compound	case	theory	remark	result
Mo(100) with F at the transition state for inward diffusion	1.3 F/nm², most stable surface site ↔ most stable subsurface site within the top 2.15 Å	rev-vdW-DF2	-	Δr_max (host atoms) 0.69 angstrom; elastic strain energy stored in the host lattice 2.31 eV
interstitial S in the subsurface of Ni/Si-terminated NiSi(010)	with b < a < c, S loading of 1.7 atoms/nm², energetically preferred site 2.15 to 4.3 Å deep	rev-vdW-DF2	metastable, as a structure with a displaced host atom lies over 1 eV lower	Δr_max (host atoms) 1.18 angstrom; elastic strain energy stored in the host lattice 3.55 eV
atomic N adsorbed on stepped Ru(10-15)	weakest-bound N at 4.9 atoms/nm² (5/cell), most stable site, others still adsorbed	rev-vdW-DF2	-	maximum host-atom displacement induced by all N atoms in the cell 0.15 angstrom; substrate deformation energy per supercell caused by all its N atoms 0.91 eV